With Boltzmann equation in the hybrid HSE06, with Al's mass set to 138.9, we obtain for rhombohedral Al3O3(PO4) (R3m) (temperature: 300, mass of: Al, mass: 138.9) a coherence fraction κ_C/κ_L at 300 K (HSE06 phonon BTE, one element's mass changed) of 2.06 %, a four-phonon scattering fraction for heat-carrying phonons at 300 K (BTE, HSE06, one element's mass changed) of 9.9 %, a MFP above which phonons carry half of the heat at 300 K (HSE06 Boltzmann transport, mass of one element altered) of 60.0 nm, a HSE06 phonon BTE thermal conductivity in the a direction at 300 K with a modified mass for one atomic species of 12.24 W/(m K), a b-axis lattice thermal conductivity κ_lat at 300 K with mass substitution on one element (HSE06, phonon BTE) of 12.24 W/(m K) and a κ_lat,c (300 K, BTE, HSE06, mass substitution on one element) of 11.64 W/(m K).

With Boltzmann equation in the hybrid HSE06, with Mg's mass set to 112.4, we obtain for chalcopyrite MgSiAs2 (I-42d) (temperature: 300, mass of: Mg, mass: 112.4) a coherence fraction κ_C/κ_L at 300 K (HSE06 phonon BTE, one element's mass changed) of 0.99 %, a four-phonon scattering fraction for heat-carrying phonons at 300 K (BTE, HSE06, one element's mass changed) of 8.8 %, a MFP above which phonons carry half of the heat at 300 K (HSE06 Boltzmann transport, mass of one element altered) of 251.9 nm, a HSE06 phonon BTE thermal conductivity in the a direction at 300 K with a modified mass for one atomic species of 10.50 W/(m K), a b-axis lattice thermal conductivity κ_lat at 300 K with mass substitution on one element (HSE06, phonon BTE) of 10.50 W/(m K) and a κ_lat,c (300 K, BTE, HSE06, mass substitution on one element) of 9.35 W/(m K).

Calculations on tetragonal CaCu2O4 (I41/a) (temperature: 300, mass of: Ca, mass: 112.4) with Boltzmann equation in the hybrid HSE06, with Ca's mass set to 112.4 yield a coherence fraction κ_C/κ_L at 300 K (HSE06 phonon BTE, one element's mass changed) of 2.82 %, a four-phonon scattering fraction for heat-carrying phonons at 300 K (BTE, HSE06, one element's mass changed) of 4.3 %, a MFP above which phonons carry half of the heat at 300 K (HSE06 Boltzmann transport, mass of one element altered) of 66.6 nm, a HSE06 phonon BTE thermal conductivity in the a direction at 300 K with a modified mass for one atomic species of 9.86 W/(m K), a b-axis lattice thermal conductivity κ_lat at 300 K with mass substitution on one element (HSE06, phonon BTE) of 9.86 W/(m K) and a κ_lat,c (300 K, BTE, HSE06, mass substitution on one element) of 13.13 W/(m K).

With Boltzmann equation in the hybrid HSE06, with Ge's mass set to 28.1, we obtain for cubic Mg2GeO4 (Fd-3m) (temperature: 300, mass of: Ge, mass: 28.1) a coherence fraction κ_C/κ_L at 300 K (HSE06 phonon BTE, one element's mass changed) of 2.53 %, a four-phonon scattering fraction for heat-carrying phonons at 300 K (BTE, HSE06, one element's mass changed) of 3.9 %, a MFP above which phonons carry half of the heat at 300 K (HSE06 Boltzmann transport, mass of one element altered) of 69.8 nm, a HSE06 phonon BTE thermal conductivity in the a direction at 300 K with a modified mass for one atomic species of 38.50 W/(m K), a b-axis lattice thermal conductivity κ_lat at 300 K with mass substitution on one element (HSE06, phonon BTE) of 38.50 W/(m K) and a κ_lat,c (300 K, BTE, HSE06, mass substitution on one element) of 38.50 W/(m K).

Calculations on monoclinic AlNbO4 (temperature: 300, grain: 20, mass of: Al, mass: 93.0) with Boltzmann equation in the hybrid HSE06, with Al's mass set to 93 yield a coherence fraction κ_C/κ_L at 300 K (HSE06 phonon BTE, one element's mass changed) of 2.76 %, a four-phonon scattering fraction for heat-carrying phonons at 300 K (BTE, HSE06, one element's mass changed) of 3.3 %, a MFP above which phonons carry half of the heat at 300 K (HSE06 Boltzmann transport, mass of one element altered) of 72.4 nm, a HSE06 phonon BTE thermal conductivity in the a direction at 300 K with a modified mass for one atomic species of 12.48 W/(m K), a b-axis lattice thermal conductivity κ_lat at 300 K with mass substitution on one element (HSE06, phonon BTE) of 16.73 W/(m K) and a κ_lat,c (300 K, BTE, HSE06, mass substitution on one element) of 14.05 W/(m K).

With Boltzmann equation in the hybrid HSE06, with Sb's mass set to 74.9, we obtain for orthorhombic Mg2InSbN4 (Pmn21) (temperature: 300, mass of: Sb, mass: 74.9) a coherence fraction κ_C/κ_L at 300 K (HSE06 phonon BTE, one element's mass changed) of 0.32 %, a four-phonon scattering fraction for heat-carrying phonons at 300 K (BTE, HSE06, one element's mass changed) of 2.8 %, a MFP above which phonons carry half of the heat at 300 K (HSE06 Boltzmann transport, mass of one element altered) of 346.9 nm, a HSE06 phonon BTE thermal conductivity in the a direction at 300 K with a modified mass for one atomic species of 50.65 W/(m K), a b-axis lattice thermal conductivity κ_lat at 300 K with mass substitution on one element (HSE06, phonon BTE) of 37.09 W/(m K) and a κ_lat,c (300 K, BTE, HSE06, mass substitution on one element) of 46.05 W/(m K).

Calculations on beta-TaON (P21/c) (temperature: 300, mass of: Ta, mass: 92.9) with Boltzmann equation in the hybrid HSE06, with Ta's mass set to 92.9 yield a coherence fraction κ_C/κ_L at 300 K (HSE06 phonon BTE, one element's mass changed) of 1.49 %, a four-phonon scattering fraction for heat-carrying phonons at 300 K (BTE, HSE06, one element's mass changed) of 2.1 %, a MFP above which phonons carry half of the heat at 300 K (HSE06 Boltzmann transport, mass of one element altered) of 70.3 nm, a HSE06 phonon BTE thermal conductivity in the a direction at 300 K with a modified mass for one atomic species of 25.48 W/(m K), a b-axis lattice thermal conductivity κ_lat at 300 K with mass substitution on one element (HSE06, phonon BTE) of 26.24 W/(m K) and a κ_lat,c (300 K, BTE, HSE06, mass substitution on one element) of 25.71 W/(m K).